DFT results

tetragonal Zn$_2$SnO$_4$ [No. 91], partner: Pt(111), face: (0 0 1); a learned potential, on a structure that it relaxed and DFT didn't; work of adhesion to Pt(111) from a machine-learning potential (structure relaxed with the potential, not with DFT): 1.22 J/m^2; wetting ratio with the platinum (111) surface predicted by a machine-learning force field on a geometry optimised by that force field and not by DFT: 0.28; interface energy with Pt(111) from a machine-learned potential (structure relaxed with that potential, not DFT): 2.36 J/m^2
orthorhombic SrNiO$_3$ [No. 62], partner: Pt(111); a learned potential, on a structure that it relaxed and DFT didn't; work of adhesion to Pt(111) from a machine-learning potential (structure relaxed with the potential, not with DFT): 0.82 J/m^2; wetting ratio with the platinum (111) surface predicted by a machine-learning force field on a geometry optimised by that force field and not by DFT: 0.19; interface energy with Pt(111) from a machine-learned potential (structure relaxed with that potential, not DFT): 2.26 J/m^2